Computed values

Q: What does LDA give for rock-salt hafnium nitride [Fm-3m, no. 225]?
A: The DOS near E_F (about ±0.2 eV) is 0.294 states/eV per atom, the ⟨v_F⟩ is 11.20 10⁵ m/s, the G_VRH is 178.4 GPa, the VRH Young's modulus is 449.2 GPa, the elastic stiffness constant C11 is 698.3 GPa and the elastic stiffness constant C12 is 116.4 GPa.
In the lab, it shows a shear modulus of 202 GPa (cubic), a Young's modulus of 420 GPa (ceramic, 298 K, stoichiometric, porosity unknown), a C11 of 679 GPa (rock salt) and a C12 of 119 GPa (rock salt).

Q: What does PBE give for molybdenum monoboride [Cmcm, no. 63] (on the lattice of NiB)?
A: The DOS near E_F (about ±0.2 eV) is 0.342 states/eV per atom, the ⟨v_F⟩ is 7.327 10⁵ m/s, the orientationally averaged unscreened plasma frequency is 8.366 eV and the direction-averaged ρλ is 5.823 10⁻¹⁶ Ω m².